We ran r2SCAN+rVV10 on rev-vdW-DF2 geometries on an ordered monolayer of the amine C6H7N (R-NH2 → RNH2*, R = phenyl) on clean rhenium (0001) surface (5.08 molecules per square nanometre, with 2 in the computational cell) (remark: not checked against measurements; not every molecule is bonded to the surface) and found that its grafting energy per molecule from the vapour onto the ungrafted surface (favourable when negative) is -1.08 eV. When a Si atom (bonded to 2 F, and to O of the surface) of intact adsorbed SiF2 on a-HfO2 functionalized with OH at 6.7 groups/nm² (adsorbed at a surface density of 0.84 × 10¹⁴ per cm²) is calculated with r2SCAN ΔSCF on r2SCAN+rVV10 geometries (remark: not checked against measurements; one small patch, and a learned potential made the glass), the Si 2p3/2 core-level shift with respect to Si bound to 2 F atoms in gaseous SiF2 is -3.52 eV, the initial-state part of BE(Si 2p3/2) − BE(2p3/2 of Si bonded to 2 F in SiF2 gas) is -1.67 eV and the final-state term of ΔBE(Si 2p3/2) vs. gas-phase SiF2 (reference Si bonded to 2 F) is -1.85 eV. We ran r2SCAN+rVV10//rev-vdW-DF2 on the conversion of surface-bound HCHO to surface-bound CH2 and one O adatom on Ru(0001) with acac preadsorbed at an areal density of 2.5 nm⁻² (1.59 nm² cell, acac: acetylacetonate) (remark: the same calculation in rev-vdW-DF2 missed its lab check on clean surfaces' barriers; the barrier may be too high, as the path starts above the reactants' lowest state; any barrier to entering the layer is left out) and found that its transition-state energy relative to the gas-phase reactant is -0.54 eV. When gaseous FeCpH(CO) (name: carbonyl(cyclopentadienyl)hydridoiron) is calculated with G0W0@ωB97X-D3(BJ)//ωB97X-D3(BJ) (remark: not checked against measurements), the binding energy of occupied level 7, counted from the highest, with levels of like energy grouped is 9.5 eV, the binding energy of occupied level 8, counted from the highest, with levels of like energy grouped is 9.8 eV, the binding energy of occupied level 9, counted from the highest, with levels of like energy grouped is 10.2 eV, the binding energy of occupied level 10, counted from the highest, with levels of like energy grouped is 10.8 eV, the binding energy of occupied level 11, counted from the highest, with levels of like energy grouped is 13.5 eV and the binding energy of occupied level 12, counted from the highest, with levels of like energy grouped is 13.9 eV. We ran harmonic transition-state theory on optB88-vdW//rev-vdW-DF2 on Ir(hfac)(CO)2* → Ir(CF3C(O)CC(CF3)O)(CO)2* + H* on Ir(111) with 23.0 B atoms nm⁻² preadsorbed (1.61 nm² cell, hfac: hexafluoroacetylacetonate) (remark: the same calculation in rev-vdW-DF2 missed its lab check on clean surfaces' barriers; the layer has a lower arrangement that the search missed; the surface itself rearranges; the layer rearranges into a higher form than its reference, and a lower one may exist; the search may have missed a lower arrangement of the layer; may be too fast, as any rise to the separated fragments isn't counted) and found that its log10 of the reactive sticking coefficient at 300 °C is 0.0. When [In(C3H2O4)3]3- (solvent: water) (octahedral, singlet, ligand bound by 6 carboxyl O; ligand, in any protonation state: malonate) is calculated with B3LYP-D4/C-PCM with no outer waters, the shortest In–O(carboxyl) bond length is 2.171 Å and the longest In–O(carboxyl) bond length is 2.178 Å. When a Ge dangling bond (backed by three Ge) (charge 0; spin moment 1 μB; 0.9 Å into the Ge from the interface; nearest its centre are Ge at 0.0 Å, Ge at 2.5 Å and Ge at 2.5 Å) in a stack of nitrided GeO2/Ge(001) is calculated with PBEsol on HSE06 geometries (remark: atoms' shifts narrowly missed their lab check; one small model of the interface), the initial-state shift in the 1s binding energy of one oxygen atom caused by the defect centered 3.7 Å away is 0.00 eV, the initial-state shift in the 1s binding energy of one nitrogen atom caused by the defect centered 3.7 Å away is -0.07 eV, the defect-induced ΔEB(Ge 2p) (initial state, averaged over 2 atoms 3.8 Å from the defect center) is -0.03 eV, the initial-state shift in the 2p binding energy of one germanium atom caused by the defect centered 3.9 Å away is -0.04 eV, the defect-induced ΔEB(Ge 2p) (initial state, averaged over 2 atoms 4.0 Å from the defect center) is -0.04 eV and the defect-induced ΔEB(Ge 2p) (initial state, averaged over 2 atoms 4.1 Å from the defect center) is -0.02 eV. We ran r2SCAN+rVV10 on single Sb adatom on a free-standing pristine 1T-ZrS2 monolayer (at the preferred binding site) (remark: the spin state depends on the k-mesh) and found that its Hirshfeld-partitioned spin magnetization on Sb is 1.74 μ_B and its M_tot is 3 μ_B. When a C substitutional on W (C_W) in tungstenite (WS2) in P63/mmc (at the chemical-potential limit giving the lowest formation energy, Δμ(C) = 0 eV, Δμ(W) = -2.74 eV (elemental references)) is calculated with r2SCAN+rVV10 with HSE06 band edges (remark: an unsure finite-size correction; not checked against measurements), the ΔEf(q = -3) with the Fermi energy at the VBM is 8.82 eV. When an O atom (bonded to 3 In and 1 Zn at 2.05 to 2.30 Å) in a-In-Zn-O (cation ratio In:Zn = 5:1) (sample 7, generated by quenching, no defect introduced) is calculated with LAK on r2SCAN geometries (remark: such values missed their lab check; a learned potential made the glass), the electric quadrupole coupling constant C_Q of the O-17 nucleus is -3.57 MHz. We ran rev-vdW-DF2 on SiH4 on the Si-terminated (10-12) surface of NbSi2 precovered with 16.9 Nb/nm² (1.53 nm² surface supercell) (remark: this method missed its lab check on clean surfaces; the surface itself rearranges; the layer rearranges into a lower form than its reference; an adsorbed state may be short-lived; it may split as it lands; the layer is metastable) and found that its adsorption energy ΔE_ads (exothermic negative) is -2.32 eV. We ran r2SCAN+rVV10 on a metal-ferroelectric-metal stack of (001)-oriented Pca2_1 Hf0.5Zr0.5O2 and Nb(001) electrodes at zero bias (8 cation planes thick, ordered alloy, bcc Nb strained to fit the film, abrupt single-domain model, polarization counted from cubic fluorite, at the interface that the polarization points away from) (remark: not checked against measurements) and found that its area-normalised count of contacts from film hafnium to electrode niobium is 11.4 per nm², its d_min(Hf_film–Nb_electrode) is 3.17 Å and its mean contact distance d(Hf_film–Nb_electrode) is 3.63 Å.